Calculated properties

Q: What does DFT-PBE give for arsenic replacing germanium (site 7 of 11) in Ge$_{11}$Si [P1, #1] (1 in 22)?
A: The lattice constant a is 4.095 Å, the lattice constant b is 7.056 Å, the lattice constant c is 10.72 Å, the mean distance from the doped site to its 4 nearest neighbours is 2.545 Å and the change in volume per atom is 1.314 %.

Q: What does DFT-PBEsol give for mercury replacing indium in InLiO (indium lithium oxide) [P4/mmm, #123] (1 in 8)?
A: The lattice constant a is 2.963 Å, the lattice constant c is 4.534 Å, the mean distance from the doped site to its 2 nearest neighbours is 2.535 Å and the change in volume per atom is 0.300 %.

Task: estimate the DFT (r2SCAN) result for In$_2$Ga$_3$Sb$_5$ (indium gallium antimonide) [C2, #5].
Answer: lattice constant a 14.05 Å, lattice constant b 6.303 Å and lattice constant c 9.940 Å

Task: estimate the DFT-PBEsol result for a (001) film of HfZrSi2 (about 12 Å thick (on the ordered crystal's own axes)).
Answer: lattice constant a 6.452 Å, lattice constant b 6.882 Å, mean distance to the nearest neighbour 2.543 Å and height between the outermost atoms 11.03 Å